First-principles data

Formula, System, Functional, Remark, Result
F-43m SiGe with [Cd_Si] = 1.5×10²¹ cm⁻³ (6.25% of Si sites), "ordered alloy, periodically repeated neutral dopants, lattice constants fixed at the undoped r2SCAN values, no SOC", HSE06 on r2SCAN geometries, this method missed its lab check, calculated Δ(EC − EV) of the pristine host with the same density p of jellium-compensated holes 0.004 eV; Drude effective mass of the pure host with as many valence-band holes on a homogeneous negative background 0.387 m0; bare plasma frequency ωp of the pristine host at equal hole density in a uniform neutralising background 3.23 eV
amorphous GaZnO_x (Ga/Zn = 5/1), "O atom (bonded to 3 Ga; 2.19 Å from the defect) at an O vacancy (charge +2; the missing O was bonded to 3 Ga; nearest metals Ga at 2.0 Å, Ga at 2.2 Å, Ga at 2.2 Å, Ga at 3.1 Å and Ga at 3.6 Å)", r2SCAN, such values missed their lab check; a learned potential made the glass, C_Q(¹⁷O) 6.37 MHz; η (EFG) 0.31